Task: estimate the r2SCAN+rVV10 result for tetragonal YSbOSe2 in P4/nmm.
Answer: field gradient Vzz (Y) 8.58 ×10²¹ V/m², field gradient's asymmetry (Y) 0.00, field gradient Vzz (Sb) -12.3 ×10²¹ V/m², field gradient's asymmetry (Sb) 0.00, quadrupole coupling size (Sb) 161 MHz and highest NQR line (Sb) 48.3 MHz

Task: estimate the r2SCAN meta-GGA result for tetragonal LaIrSbO in P4/nmm.
Answer: field gradient Vzz (La) 8.03 ×10²¹ V/m², field gradient's asymmetry (La) 0.00, quadrupole coupling size (La) 40.0 MHz, highest NQR line (La) 8.57 MHz, field gradient Vzz (Sb) -10.4 ×10²¹ V/m² and field gradient's asymmetry (Sb) 0.00

Q: What does r2SCAN+rVV10 give for monoclinic BaLaAs2Se6 in P2_1/c?
A: The field gradient Vzz (Ba) is 6.24 ×10²¹ V/m², the field gradient's asymmetry (Ba) is 0.21, the quadrupole coupling size (Ba) is 35.6 MHz, the highest NQR line (Ba) is 17.9 MHz, the field gradient Vzz (La) is -6.47 ×10²¹ V/m² and the field gradient's asymmetry (La) is 0.87.

Task: estimate the r2SCAN+rVV10 result for C14H14O3S in P-1.
Answer: field gradient Vzz (S) 1.40 ×10²¹ V/m², field gradient's asymmetry (S) 0.64, quadrupole coupling size (S) 2.34 MHz and highest NQR line (S) 1.25 MHz

Task: estimate the r2SCAN meta-GGA result for orthorhombic ordered Ga0.6Al0.4 in Fdd2.
Answer: field gradient Vzz (Al) -0.84 ×10²¹ V/m², field gradient's asymmetry (Al) 0.86, quadrupole coupling size (Al) 2.97 MHz and highest NQR line (Al) 0.805 MHz

Q: What does r2SCAN meta-GGA give for Ti3NbPd2 in P4/mmm?
A: The field gradient Vzz (Nb) is 9.49 ×10²¹ V/m², the field gradient's asymmetry (Nb) is 0.00, the quadrupole coupling size (Nb) is 73.4 MHz, the highest NQR line (Nb) is 12.2 MHz, the field gradient Vzz (Pd) is -6.63 ×10²¹ V/m² and the field gradient's asymmetry (Pd) is 0.00.

Q: What does r2SCAN meta-GGA give for monoclinic Sc6PTe3Se2 in C2/m?
A: The field gradient Vzz (P) is -0.18 ×10²¹ V/m², the field gradient's asymmetry (P) is 0.87, the field gradient Vzz (Se) is -2.58 ×10²¹ V/m² and the field gradient's asymmetry (Se) is 0.09.

Q: What does r2SCAN meta-GGA give for β-silver bismuth selenide?
A: The field gradient Vzz (Ag) is 0.73 ×10²¹ V/m², the field gradient's asymmetry (Ag) is 0.00, the field gradient Vzz (Bi) is 0.98 ×10²¹ V/m², the field gradient's asymmetry (Bi) is 0.00, the quadrupole coupling size (Bi) is 9.98 MHz and the highest NQR line (Bi) is 1.66 MHz.

Q: What does r2SCAN meta-GGA give for tetragonal Ag3BeF5 in I4/mcm?
A: The field gradient Vzz (Be) is -0.056 ×10²¹ V/m², the field gradient's asymmetry (Be) is 0.00, the quadrupole coupling size (Be) is 0.071 MHz and the highest NQR line (Be) is 0.036 MHz.

Q: What does r2SCAN+rVV10 give for triclinic Cu2PS5 in P1?
A: The field gradient Vzz (P) is 2.45 ×10²¹ V/m² and the field gradient's asymmetry (P) is 0.59.

Task: estimate the r2SCAN meta-GGA result for tetragonal ZrPd9In2 in P4/mmm.
Answer: field gradient Vzz (Zr) 0.06 ×10²¹ V/m², field gradient's asymmetry (Zr) 0.00, quadrupole coupling size (Zr) 0.274 MHz, highest NQR line (Zr) 0.082 MHz, field gradient Vzz (In) 0.66 ×10²¹ V/m² and field gradient's asymmetry (In) 0.00

Task: estimate the r2SCAN+rVV10 result for cubic Ca4As2Te in Fd-3m.
Answer: field gradient Vzz (Ca) -0.95 ×10²¹ V/m², field gradient's asymmetry (Ca) 0.00, quadrupole coupling size (Ca) 0.933 MHz, highest NQR line (Ca) 0.200 MHz, field gradient Vzz (As) -3.78 ×10²¹ V/m² and field gradient's asymmetry (As) 0.00

Q: What does r2SCAN+rVV10 give for monoclinic La2(C4O4)(SO4)2·4H2O in P2_1/c?
A: The field gradient Vzz (La) is 8.28 ×10²¹ V/m², the field gradient's asymmetry (La) is 0.22, the quadrupole coupling size (La) is 41.2 MHz, the highest NQR line (La) is 8.79 MHz, the field gradient Vzz (S) is 1.46 ×10²¹ V/m² and the field gradient's asymmetry (S) is 0.23.

Task: estimate the r2SCAN meta-GGA result for rhombohedral La4CeTh3N8 in R-3m.
Answer: field gradient Vzz (Th) 17.0 ×10²¹ V/m², field gradient's asymmetry (Th) 0.18, quadrupole coupling size (Th) 1276 MHz and highest NQR line (Th) 380 MHz

Q: What does r2SCAN meta-GGA give for orthorhombic CuZnAl in Imm2?
A: The field gradient Vzz (Cu) is -1.64 ×10²¹ V/m², the field gradient's asymmetry (Cu) is 0.72, the quadrupole coupling size (Cu) is 8.71 MHz, the highest NQR line (Cu) is 4.72 MHz, the field gradient Vzz (Zn) is -2.99 ×10²¹ V/m² and the field gradient's asymmetry (Zn) is 0.67.

Q: What does r2SCAN meta-GGA give for monoclinic NaC2O3N2H3 in P2_1/m?
A: The field gradient Vzz (Na) is -0.48 ×10²¹ V/m², the field gradient's asymmetry (Na) is 0.50, the quadrupole coupling size (Na) is 1.21 MHz and the highest NQR line (Na) is 0.627 MHz.